Simulation summary

compound & case & theory & remark & out-of-plane IR intensity per cell [km/mol] \\
\hline
α-cristobalite SiO$_{2}$(101) surface with 4.9 single silanol groups per nm² & band of the O-H stretch of hydrogen-bonded OH bonded to Si (the lower in wavenumber of 2 such; one mode per cell) at the reacting site after the step O-H* + Hf(OiPr)4 → O-Hf(OiPr)3* + iPrOH, 1.6 nm² cell & r2SCAN+rVV10 & not checked against measurements; the product may have lower forms & 200 \\
clean Si(001)-2×1, with its top two layers of Ge & band of the As-H stretch of AsH2 bonded to Ge (2 modes per cell) at the reacting site after the step AsH3(g) → AsH2* + H* (at the two atoms of one dimer (bare Ge and bare Ge)), 2.4 nm² cell & PBEsol & not checked against measurements; the product may have lower forms & 3.9 \\